Simulation summary

* ordered Ge₀.₆₂₅Sn₀.₃₇₅ (P3m1), -3.6% axial strain along [0001] at fixed cross-section: PBE0 (remark: doubtful: the step to a band edge, which was taken from another method's bands, may not hold here) calculated smallest direct gap 0.718 eV
* Zr₂TiSiO₈ (I4̄m2): hybrid DFT (HSE06) calculated smallest direct gap 5.228 eV
* GeZrTi₂O₈ (Imm2), same cell size and shape as HfZrTi₂O₈: DFT-PBEsol calculated smallest direct gap 1.194 eV
* Li₂TaSbO₆ (R3): AM05 calculated smallest direct gap 3.653 eV
* BaTe₃ (barium tritelluride) (P4̄2₁m), uniaxial [100] strain of +1.2%: DFT (r2SCAN) calculated smallest direct gap 0.915 eV
* ordered GeS₀.₂₅Se₀.₇₅ (Pm): HSE06@PBE calculated smallest direct gap 1.447 eV
* YScGaN3 (P3m1): revPBE calculated smallest direct gap 1.815 eV
* AlNbO4 (P-4m2), on the lattice of ScNbO4: GW (G0W0@PBE) calculated smallest direct gap 3.082 eV
* AgCl (silver monochloride) (F4̄3m), +3% axial strain along [110] at fixed cross-section: GW (G0W0@PBE) calculated smallest direct gap 2.871 eV; vs experimental value: unstrained AgCl (Fm-3m): smallest direct gap 5.15 eV
* Sb₂S₃ (diantimony trisulfide) (R3̄m): vdW-DF2 calculated smallest direct gap 0.400 eV; vs experimental value: Sb2S3 (Pnma): smallest direct gap 1.72 eV (single crystal, direct, optical absorption)
* yttrium scandium aluminum nitride YSc₂Al₂N₅ (R3̄m): DFT-PBE calculated smallest direct gap 1.457 eV
* strontium titanium hafnium oxide Sr₃Ti₂HfO₉ (P4/mmm): DFT (r2SCAN) calculated smallest direct gap 2.514 eV
* Al2SeS (P-6m2): GW (G0W0@PBE) calculated smallest direct gap 3.277 eV
* HfZrSi₂O₈ (I4̄m2): HSE06@PBE calculated smallest direct gap 7.398 eV
* KSc2AgS4 (P2/m), on the lattice of KSc2AgSe4: LAK calculated smallest direct gap 2.300 eV
* cesium rubidium tin iodide CsRbSnI₆ (F4̄3m), +2.25% axial strain along [111] at fixed cross-section: hybrid DFT (HSE06) calculated smallest direct gap 0.771 eV